crystal; system; functional; remark; result
[CuF2(H2O)4](aq); six-coordinate octahedral, total spin 1/2; ωB97M-V/SMD//B3LYP-D4 with no outer waters; -; "lowest Cu–F WBI 0.23; highest Wiberg bond index (WBI) between Cu and F 0.24; minimum Cu–water Wiberg bond order 0.09; highest Wiberg bond index (WBI) between Cu and a coordinated water molecule 0.10"
a-SiO2 with a surface OH coverage of 4.1 per nm²; "reaction C5H13O3Si* + H* → C5H14O3Si at a full inhibitor layer of trimethoxy(propyl)silane (bound by Si(nPr)(OMe)3 + H* → SiC5H13O2* + CH4O; 2.8 per nm²), 1.45 nm² supercell"; ωB97M-V//r2SCAN+rVV10; "r2SCAN+rVV10 missed its lab check on layers' densities and losses; a higher saddle may lie on the way; one patch of a glass that a learned potential made; the slab has a lower form"; energy barrier 3.73 eV
germanium (Ge); substitutional S atom, overall spin moment 1 μB when the defect charge is +1, 0 μB when it is 0; DD-r2SCAN; "it has rearranged away from the named sites; such values missed their lab check"; Franck–Condon shift dFC in charge state 0, from the geometry of charge state +1 0.05 eV
non-crystalline Ga2O3; one H2O molecule, most stable site in a single supercell, center 2.3 Å from the nearest unperturbed host atom, shortest guest–host distance d(H–O) = 1.68 Å; r2SCAN on r2SCAN+rVV10 geometries; "not checked against measurements; a learned potential made the glass; for the intact gas, which may also react with the glass"; solution energy E_sol (gas-phase reference, negative = bound) -0.59 eV